Formula; Symmetry; Case; Method; Remark; Result
ordered Ba0.25Sr0.75Se0.25Te0.75; No. 38; -; PET-OMAD-S (machine-learned potential); -; "VRH shear modulus G 20.86 GPa; Young's modulus (Voigt–Reuss–Hill average) 52.28 GPa; highest Γ-point phonon frequency of the simulation cell 149.4 cm^-1; energy of mixing ΔE_mix (reference states: Ba4SeTe3 and Sr4SeTe3, both in space group Cmmm) 5.733 meV per atom; Poisson's ratio from the Hill-averaged bulk and shear moduli 0.253; isotropic aggregate V_P 3.555 km s⁻¹"
Rh2Pt; I4/mmm; neutral Pt-on-Rh antisite, 27-atom cell; DFT-HSE06; -; N(E) within ~0.4 eV of E_F 1.060 states/eV per atom
Sr2CaPbTe4; P2/m; neutral Te vacancy (next to 1 Ca, 2 Pb and 3 Sr), 32-atom cell; DD-r2SCANH; -; "theoretical widest band gap in the vicinity of the Fermi level 1.614 eV; theoretical HOMO-LUMO gap 1.614 eV"
TlCr5S8; No. 12; neutral vacant chromium site (site 2 of 3), 28-atom simulation cell; r2SCAN+rVV10; not the ground state; "total spin magnetic moment of the cell 24 μB; largest on-site spin moment 2.863 μB"
Y2Au; Pnma; (010) surface, 14.7 Å film; DFT-PBEsol; -; E_vac − E_F 3.35 eV
Ru2PtNiAl4; P4mm; Mn substituting for Ru (14-fold site), 1 in 8; r2SCAN+rVV10; -; substitution energy E_sub 0.54 eV
Ta5Rh; P4/mmm; (110) surface, 9.2 Å film; MS-B86bl; doubtful: it includes the strain energy of another functional's geometry; surface energy 2.57 J/m²
Na3CrH6; No. 148; substitutional cadmium impurity at the chromium site, 1 of 7 replaced; r2SCAN+rVV10; -; substitution energy E_sub 3.57 eV
Ti3InAl2; No. 123; -; PET-MAD-S 1.6 (machine-learned potential); -; bulk modulus K 106 GPa
BaMgAg(001) surface; No. 62; 17.9 Å slab; DFT-r2SCAN; doubtful; N(E) within ~0.2 eV of E_F 0.722 states/eV per atom
Ga7P3As4; No. 146; substitutional mercury impurity at the gallium site (site 3 of 3), 1 of 14 replaced; DFT-HSE06; -; "theoretical widest band gap in the vicinity of the Fermi level 1.562 eV; theoretical HOMO-LUMO gap 0.000 eV"
Cr2Ir3B5; No. 44; -; DFT-r2SCAN; -; N(E) within ~0.4 eV of E_F 0.480 states/eV per atom
Hf2Co3Al; No. 194; -; DFT-PBEsol; without LO-TO splitting; highest phonon wavenumber at q = 0 (without LO–TO splitting) 409 cm^-1
InAu2Sb(100) surface; No. 59; 4.4 Å slab; DFT (LDA); -; N(E) within ~0.2 eV of E_F 0.759 states/eV per atom
Cd3STe2(11-20) surface; No. 156; 11.1 Å slab; DFT-HSE06; -; theoretical bandgap energy 2.01 eV
Nb2IrPdSi2(010) surface; No. 26; 14.6 Å slab; DFT-HSE06; doubtful: it includes the strain energy of another functional's geometry; surface energy 3.00 J/m²
Zr5Sc3Pb8; No. 8; -; optB86b-vdW; -; N(E) within ~0.4 eV of E_F 0.539 states/eV per atom
anorpiment (As2S3); -; substitutional lead impurity at the arsenic site (site 1 of 4), 1 of 16 replaced; DFT (LDA); doubtful: it includes the strain energy of another functional's geometry; substitution energy E_sub 0.17 eV
HfZrPtSe6; No. 8; substitutional chromium impurity at the platinum site, Cr doping level: 25%; r2SCAN+rVV10; doubtful: the moment doesn't fit the electron count, so bands are partly filled on this k-mesh; "total spin magnetic moment of the cell 2.849 μB; largest on-site spin moment 2.924 μB"
Ta2CoIrGe2; No. 26; -; DFT (LDA); doubtful: it includes the strain energy of another functional's geometry; energy of mixing ΔE_mix (reference states: TaCoGe and TaIrGe, both in space group Pnma) -0.864 meV per atom
InSn3Se4(110) surface; No. 123; 5.9 Å slab; DFT-PBEsol; -; N(E) within ~0.2 eV of E_F 0.160 states/eV per atom
ordered Sn0.125Ge0.75Si0.125; No. 8; -; DFT (LDA); -; N(E) within ~0.4 eV of E_F 0.067 states/eV per atom
Ti3FeS6; No. 163; neutral iron self-interstitial, 40-atom simulation cell; PBEsol+DMFT; -; "maximum dynamically screened moment of a d shell in the paramagnetic state 3.013 μB; largest instantaneous d-shell magnetic moment 3.147 μB"
V2Rh3; No. 71; -; vdW-DF3-opt2; doubtful: it includes the strain energy of another functional's geometry; E_f -0.35 eV atom⁻¹